CaPd2Ge2 (I4/mmm, tetragonal), (100) surface plane, 4.4 Å film / DFT (PBE) / mean distance to the closest neighbouring atom: 2.567 Å / slab thickness between the outermost nuclei: 2.667 Å / min. internuclear distance: 2.482 Å
Ge4TeSe3, sheet / DFT (PBE) / mean distance to the closest neighbouring atom: 2.576 Å / z_max − z_min of the atomic positions: 2.866 Å / unit-cell edge length a: 8.093 Å / unit cell dimension b: 8.631 Å / mean bond length at the Se site for 3-fold coordination: 2.622 Å / mean bond length at the Te site for 3-fold coordination: 2.820 Å
hafnium nitride (P63/mmc, hexagonal), (10-10) surface plane, 5.5 Å film / DFT (PBE) / mean distance to the closest neighbouring atom: 2.178 Å / slab thickness between the outermost nuclei: 4.009 Å / min. internuclear distance: 2.158 Å
C40 chromium disilicide (P6222, hexagonal), (0001) surface plane, 6.3 Å film / r2SCAN meta-GGA / mean distance to the closest neighbouring atom: 2.401 Å / slab thickness between the outermost nuclei: 4.293 Å / min. internuclear distance: 2.331 Å
WIrO4 (Cmmm, orthorhombic), (010) surface plane, 10.0 Å film / DFT (PBEsol) / mean distance to the closest neighbouring atom: 1.957 Å / slab thickness between the outermost nuclei: 9.127 Å / min. internuclear distance: 1.918 Å
PdHfO3 (R-3, rhombohedral), (11-20) surface plane, 11.0 Å film / DFT (PBE) (remark: doubtful: the cells may differ in a second way, such as a distortion that only some of them made, so their differences needn't come from the stated change) / mean distance to the closest neighbouring atom: 2.022 Å / min. internuclear distance: 1.906 Å
TaNbC (P3m1, trigonal), (11-20) surface plane, 7.8 Å film / DFT (PBEsol) / mean distance to the closest neighbouring atom: 2.111 Å / slab thickness between the outermost nuclei: 6.069 Å / min. internuclear distance: 2.079 Å
CdAl2HfO6 (P-3m1, trigonal), (11-20) surface plane, 3.4 Å film / DFT (PBE) / mean distance to the closest neighbouring atom: 1.872 Å / slab thickness between the outermost nuclei: 2.399 Å / min. internuclear distance: 1.737 Å